DFT results

1. AlN(10-10) surface with every top-layer Al capped by one NH2 and every top-layer N capped by one H, reaction N-AlMe(OiPr)* + H → N-Al(OiPr)* + CH4 (ligand's removal by a hydrogen atom; following N-H* + AlMe2(OiPr) → N-AlMe(OiPr)* + CH4; the grafted Al is bonded to one N and one NH2 of the surface), 0.93 nm² cell: r2SCAN+rVV10 zero-point energy correction to the activation energy from the adsorbed state 0.02 eV, ZPE correction to the apparent activation barrier, measured from the separated reactants 0.10 eV, change in the pre-reaction adsorption energy on including ZPE 0.08 eV, change in zero-point energy from the separated reactants to the separated products 0.23 eV
2. NH3 at the mono-H-terminated Ge(111) surface, one H per topmost Ge, coverage 0.80 per nm², intact: r2SCAN+rVV10 total Bader charge summed over the adsorbate atoms, net of nuclear charge 0.00 e, adsorption-induced vacuum level shift -0.39 eV
3. O at the coincidence interface of Ru(0001) with two sheets of graphene, one solute atom per 0.82 nm², matched at 13:16 surface cells, rotated by 13.9°, graphene strained by -1% and -1%: RPBE+D4 (remark: not checked against measurements; an idealized interface, with no sites tried inside the graphene) E_seg,min (from a bulk Ru interstitial site, negative if bound) -3.20 eV
4. one Hf atom on suspended single-layer 1T-PtS2 with a closest-spaced pair of V_S, one per face, at the transition state for passing through: r2SCAN+rVV10 perpendicular distance from the mid-plane of the sheet 0.66 Å, Bader charge on the Hf atom 2.04 e, Hirshfeld moment on Hf 0.00 Bohr magnetons, N↑ − N↓ 0 Bohr magnetons, shortest Hf-S distance 2.38 Å, shortest Hf-Pt distance 2.46 Å
5. Re substituting for Se in free-standing monolayer 2H-WSe2: rev-vdW-DF2 (remark: such values missed their lab check) donor level (+1/0) above E_v 0.09 eV, donor level (+1/0) below E_c 1.51 eV, (+1/0) charge transition level relative to the vacuum level -5.22 eV, acceptor level (0/−1) above E_v 1.30 eV, acceptor level (0/−1) below E_c 0.30 eV, (0/-1) charge transition level relative to the vacuum level -4.02 eV
6. an adlayer of NO on Al/Ir-terminated IrAl(110), 1.02 nm² cell: rev-vdW-DF2 Φ at 7.8 adsorbates per nm² 5.51 eV, mean Bader partial charge summed over each adsorbate, at 7.8 adsorbates per square nanometer -0.91 e, Φ at 9.8 adsorbates per nm² 5.79 eV, mean Bader partial charge summed over each adsorbate, at 9.8 adsorbates per square nanometer -0.66 e, Φ at 11.7 adsorbates per nm² 6.08 eV, mean Bader partial charge summed over each adsorbate, at 11.7 adsorbates per square nanometer -0.54 e
7. zircon-type ZrSiO4, Zr vacancy defect (Vac_{Zr}), charge +1, spin 1/2, about C1 symmetry, nucleus: O with 1 Si at 1.63 Å and 2 Zr at 2.11 to 2.32 Å, 2.77 Å from the atom with the most spin: HSE06 (remark: the state is in doubt; the sign means little, as η is near 1) nuclear quadrupole coupling constant of ¹⁷O 2.84 MHz, quadrupolar asymmetry parameter η_Q 0.90
8. low quartz (silica), O-As pair (O_{i}–As_{Si}), in its lowest form at each charge: r2SCAN (remark: the supercell may bias an open shell's anisotropy; not checked against measurements) dE_f/dε for biaxial strain in the (001) plane, tension positive, q = 0 -54 meV/%, dE_f/dε for uniaxial stress ∥ [100] (ε > 0 in tension, q = 0, min. over orientations) -26 meV/%, strain derivative of the defect formation energy for uniaxial stress along [100] (tensile strain positive), charge state 0, maximum over defect orientations -17 meV/%